DFT results

FeBi2MnO6 in R-3 / LAK / net magnetization: 0.7 Bohr magnetons per atom
AlCu4Co2 in Cm / r²SCAN / net magnetization: 0.5 Bohr magnetons per atom
Ni7Cu2 in P-62m, (10-10) surface, 11.7 Å film / GGA-PBEsol / net magnetization: 0.5 Bohr magnetons per atom
Ca4FePtO8 in Cmmm / r²SCAN / net magnetization: 0.3 Bohr magnetons per atom
Ru2PrP2 in I4/mmm / OFR2 / net magnetization: 0.4 Bohr magnetons per atom
FeLiSi2O6 in C2/c, (110) face, 12.6 Å film / HSE06 (remark: not the ground state) / net magnetization: 0.5 Bohr magnetons per atom
GdLa2O3, (10-10) film, about 9 Å thick (on the ordered crystal's own axes), with Lu for the outermost La / HSE06 / net magnetization: 1.2 Bohr magnetons per atom
MnK2Cl4Br2 in I4/mmm, (101) face, 5.7 Å film / PBEsol+U+SOC / net magnetization: 0.3 Bohr magnetons per atom
InCo4O8 in F-43m / BEEF-vdW / net magnetization: 0.1 Bohr magnetons per atom
VTiPb3SrO8 in Amm2 / GGA-PBEsol / net magnetization: 0.1 Bohr magnetons per atom
TiVMn2S8 in P-1 / rVV10 (remark: doubtful) / net magnetization: 0.4 Bohr magnetons per atom
MnTiSb in P4/nmm, (100) face, 10.2 Å film / GGA-PBEsol (remark: doubtful) / net magnetization: 0.2 Bohr magnetons per atom
NiTbMg in Cmcm / GGA-PBEsol / net magnetization: 2.0 Bohr magnetons per atom
SnMn in P6/mmm, (10-11) face, 7.4 Å film / HSE06 / net magnetization: 1.9 Bohr magnetons per atom
NiCo in P-6m2 / BEEF-vdW / net magnetization: 1.2 Bohr magnetons per atom [observed: Co0.5Ni0.5 (alloy, fcc, Fm-3m): saturation moment per atom = 1.173 μB (298 K)]
NdTeCl, thin (001)-oriented layer, about 8 Å thick / GGA-PBEsol / net magnetization: 1.0 Bohr magnetons per atom
hexagonal CsVCl3 in P63/mmc, (11-20) surface, 7.2 Å film / HSE06 (remark: not the ground state) / net magnetization: 0.6 Bohr magnetons per atom
InPt4NiFe2 in Fmmm / r²SCAN / net magnetization: 1.0 Bohr magnetons per atom
Pt4Rh3Cr2 in C2/m / vdW-DF-cx (remark: not the ground state) / net magnetization: 0.4 Bohr magnetons per atom
TiV2C2, (11-20) film, about 7 Å thick (on the ordered crystal's own axes), with Mo for the outermost Ti / GGA-PBEsol / net magnetization: 0.1 Bohr magnetons per atom
In2Ti3, thin (10-11)-oriented layer, about 8 Å thick ({411} on the underlying cubic axes), with Cd for the outermost In / GGA-PBEsol / net magnetization: 0.4 Bohr magnetons per atom
NiMnYGe2 in I-4m2, (100) face, 4.0 Å film / r²SCAN / net magnetization: 0.8 Bohr magnetons per atom
Ni3Mn in R-3m, (0001) face, 10.1 Å film / HSE06 / net magnetization: 1.6 Bohr magnetons per atom
Mn3CrTe8 in R-3m, atomically thin sheet, 2 layers / SOGGA / net magnetization: 1.0 Bohr magnetons per atom